r2SCAN gives rhombohedral Co4Ir in #166 a lowest zone-center optical phonon frequency (negative if imaginary) of 74.90 cm-1. r2SCAN gives Sr2SiO4 in P21/m (remark: without LO-TO splitting) a highest Γ-point phonon frequency of 921 cm-1.